Calculated properties

compound; system; method; remark; nuclear quadrupole coupling constant C_Q of ¹⁷O [MHz]; EFG asymmetry parameter η
amorphous InGaZnO4 (a-InGaZnO4); "O atom (of a hydroxyl; neighbours Ga at 2.15 Å (which has 3 O), In at 2.30 Å (5 O), In at 2.40 Å (6 O); H at 0.973 Å; 0.97 Å from the defect) at interstitial H (charge -1; as a hydroxyl; nearest metals In at 2.5 Å, Ga at 2.6 Å, Ga at 2.7 Å, In at 2.8 Å and Ga at 2.9 Å)"; HSE06 on r2SCAN geometries; "such values missed their lab check; a learned potential made the glass; metals trap two of the electrons, and in HSE06 such forms are almost never as stable as charge +1"; -5.05; 0.43